{"compound": "MoFeSn", "space_group": "P63/mmc", "system": "(0001) plane strained biaxially by -3%", "method": "DFT (PBEsol)", "strain normal to the (0001) plane [%]": 2.356}
{"compound": "ordered GaTe0.25Se0.5S0.25", "space_group": "P3m1", "system": "(0001) plane strained biaxially by -3.6%", "method": "PBE+D3(BJ)", "strain normal to the (0001) plane [%]": 2.163}
{"compound": "Zn2SnGeO6", "space_group": "R3", "system": "-1.5% biaxial strain in the (0001) plane", "method": "DFT (PBE)", "strain normal to the (0001) plane [%]": 1.288}
{"compound": "ordered CdS0.25Se0.5Te0.25", "space_group": "P3m1", "system": "(0001) plane strained biaxially by +0.5%", "method": "DFT (r2SCAN)", "strain normal to the (0001) plane [%]": -0.443}
{"compound": "NaLiTa2O4", "space_group": "P-3m1", "system": "-0.8% biaxial strain in the (0001) plane", "method": "DFT (PBE)", "strain normal to the (0001) plane [%]": 0.310}
{"compound": "LiOsO3", "space_group": "R-3c", "system": "+0.75% biaxial strain in the (0001) plane", "method": "DFT (PBE)", "strain normal to the (0001) plane [%]": -0.871}
{"compound": "Hf2NbMoN4", "space_group": "P3m1", "system": "(0001) plane strained biaxially by -1.6%", "method": "DFT (PBE)", "strain normal to the (0001) plane [%]": 0.927}
{"compound": "Ge2SbGaTe5", "space_group": "P3m1", "system": "(0001) plane strained biaxially by +1.6%", "method": "rev-vdW-DF2", "strain normal to the (0001) plane [%]": -1.891}
{"compound": "Sb2Se2Te", "space_group": "R3m", "system": "(0001) plane strained biaxially by -2%", "method": "PBE+D3(BJ)", "strain normal to the (0001) plane [%]": 2.147}
{"compound": "ordered In0.4Ga0.6P", "space_group": "R3m", "system": "(0001) plane strained biaxially by -0.75%", "method": "DFT (PBEsol)", "strain normal to the (0001) plane [%]": 0.395}
{"compound": "GeC (germanium carbide)", "space_group": "P3m1", "system": "(0001) plane strained biaxially by -4.5%", "method": "DFT (r2SCAN)", "strain normal to the (0001) plane [%]": 1.070}
{"compound": "Li2TaNbO6", "space_group": "R-3", "system": "+3% biaxial strain in the (0001) plane", "method": "DFT (PBE)", "strain normal to the (0001) plane [%]": -1.996}